Computed values

When near-interface B_Si–H complex in SiO₂/Si(001) model 3 (at a depth of 7.7 Å in the Si from interface 1) is calculated with r2SCAN (remark: one site in one model; not checked against measurements), the passivation reaction energy referenced to molecular H₂ (EF at Si mid-gap, negative = exothermic) is 0.55 eV.
When a polar Pca2_1 Hf₀.₅Zr₀.₅O₂(001) slab between the N faces of two TiN(111) electrodes shorted together (8 cation planes thick, ordered alloy, rock-salt TiN strained to fit the film, abrupt single-domain model, polarization counted from cubic fluorite, with 1/2 O added for each outermost cation at its top interface) is calculated with r²SCAN+rVV10 (remark: not checked against measurements; an electrode reconstructed), the ΔΦBn (mean of top and bottom interfaces, up minus down polarization) is -1.33 eV, the Eup − E_down per unit area is 1.05 J m⁻² and the top-contact voltage for zero energy difference between opposite polarizations, to linear order is -0.83 V.
When interstitial C paired with Mg substituting for Mo in molybdenum in Im3̄m (supercell with 108 lattice sites) is calculated with RPBE on rescaled r²SCAN geometries (remark: not checked against measurements; the interaction reaches far, so further shells and periodic images may matter; only an order of magnitude, with no vibrational entropy), the log₁₀ Keq for the pairing reaction X + Y ⇌ XY at 100 °C (dilute limit, concentrations normalized per host atom) is 3.9 and the log₁₀ Keq for the pairing reaction X + Y ⇌ XY at 400 °C (dilute limit, concentrations normalized per host atom) is 2.6.
When Ge (Fd-3m) with Be on 0.781% of the Ge sites (3.4×10²⁰ cm⁻³) (periodic array of neutral dopants, at the undoped r2SCAN lattice, no spin-orbit coupling, conduction band edge taken at L) is calculated with r2SCAN (remark: not checked against measurements), the scattering potential of the dopant for valence band holes (product of cell volume and r.m.s. matrix element, wave vector change 0.48 Å⁻¹, 0.28 eV from the band edge) is 71 eV Å³.
When a Si dangling bond with back-bonds to two Si and one Ge near the interface between the HfO₂/SiO₂ bilayer and Si₀.₇₅Ge₀.₂₅(001) pseudomorphic to Si (0.4 Å into the Si0.75Ge0.25 from interface 1, the upper (001) face of Si0.75Ge0.25 against SiO2, total charge 0, reaction: Si-H + H2O → Si-OH + H2) is calculated with r²SCAN+rVV10 (remark: one path at one site in one model; not checked against measurements), the reactant-state energy measured from the neutral passivated site and a gas-phase H₂O molecule at infinite separation is -1.84 eV.
When Rh on Te's site in alpha-TeO2 in P41212 is calculated with r²SCAN with HSE06 band edges (remark: less sure for a partly filled d or f shell; the host's gap may be too narrow), the (−/2−) thermodynamic transition level above the valence band edge is 2.52 eV, the (−/2−) thermodynamic transition level below the conduction band edge is 1.64 eV, the (2−/3−) thermodynamic transition level above the valence band edge is 2.87 eV and the (2−/3−) thermodynamic transition level below the conduction band edge is 1.29 eV.
When a gallium dopant on a silicon site paired with a boron dopant on a carbon site in 4H-silicon carbide (4H polytype, charge -1, spin 1/2, on the hexagonal site of Si and the quasi-cubic site of C, about Cs symmetry, nucleus: Ga with 3 C at 1.98 Å and 1 B at 2.12 Å, part of the defect, 2.12 Å from the atom with the most spin) is calculated with r²SCAN on HSE06 geometries, the ⁶⁹Ga quadrupole coupling constant is 35.4 MHz and the integrated spin magnetization in the atom's Voronoi volume is 0.142 electrons.
We ran DD-PBE0 on HSE06 geometries on a strontium dopant on a zirconium site paired with a germanium dopant on a zirconium site in monoclinic zirconia (charge -1, spin 1/2, about C1 symmetry, nucleus: Zr with 7 O at 2.07 to 2.21 Å, 2.16 Å from the atom with the most spin) (remark: this charge is never the stable one) and found that its integrated spin magnetization in the atom's Voronoi volume is -0.006 electrons.